Computed values

amorphous InGaZnO4, O atom (bonded to 1 Ga and 3 Zn; to 1 Ga and 2 Zn without the defect; 3.09 Å from the defect) at an O vacancy holding two H (charge 0; as two H on metals; the missing O was bonded to 2 Ga and 1 Zn; nearest metals Ga at 1.9 Å, Zn at 2.1 Å, Ga at 2.5 Å, Ga at 3.1 Å and Zn at 3.4 Å) by LAK on r²SCAN geometries (remark: such values missed their lab check; a learned potential made the glass) → quadrupole coupling C_Q of ¹⁷O 3.18 MHz